Computed values

Formula; Space group; Case; Theory; Remark; Result
TiS2; I41/amd; Te substituting for Ti, 1 in 8; r2SCAN; -; substitution energy 4.79 eV
NbPd₁₄Al; P4/mmm; neutral niobium antisite on the palladium site (site 1 of 5), 32-atom cell, from the pure elements; r2SCAN; -; formation energy -2.17 eV
Ta₃Ru; Fm3̄m; neutral tantalum antisite on the ruthenium site, 32-atom cell; r2SCAN; -; density of states within about 0.4 eV of the Fermi level 0.637 states/eV per atom
AgAsO₃; R3̄; -; HSE06; doubtful: it includes the strain energy of another functional's geometry; formation energy -0.94 eV/atom
Pb₃Sn₂STe₄(112̄0) surface; R3m; 8.9 Å film; PBEsol; -; ionization potential 4.64 eV
Hf₂Nb₂CN₂(010) surface; Imm2; 6.7 Å film; PBEsol; -; density of states within about 0.2 eV of the Fermi level 0.528 states/eV per atom
MgZnSiGeO₆; Cm; -; PBEsol; doubtful; hole mass (harmonic mean over directions) 1.467 m_e
Pd₂SbTe₃; P3̄; -; PBEsol; -; density of states within about 0.4 eV of the Fermi level 0.456 states/eV per atom
Ir₄Pt₅; I4/mmm; -; MACE-MPA-0 (machine-learned potential); -; formation energy 0.05 eV/atom
Hg2ZnSTe2; I-4m2; Se substituting for S, 1 in 5; MS-B86bl; doubtful: it includes the strain energy of another functional's geometry; substitution energy -0.28 eV
BaMg3; Fm-3m; (110) surface, 16.5 Å film; N12-SX; -; density of states within about 0.2 eV of the Fermi level 0.543 states/eV per atom
TaNb₂Si₆(001) surface; C222; 6.6 Å film; WC; -; work function 3.99 eV